With r²SCAN, we obtain for an O atom (bonded to 1 In, 1 Ga and 1 Zn; 2.69 Å from the defect) at an O vacancy (charge 0; the missing O was bonded to 1 Ga and 2 Zn; nearest metals Ga at 1.4 Å, Zn at 1.8 Å, Zn at 1.9 Å, Ga at 2.9 Å and Ga at 3.0 Å) in amorphous InGaZnO4 generated with a cooling rate of 3 K/ps (remark: such values missed their lab check; a learned potential made the glass) a ¹⁷O NMR quadrupolar coupling parameter C_Q of 5.13 MHz and an EFG tensor asymmetry of 0.37.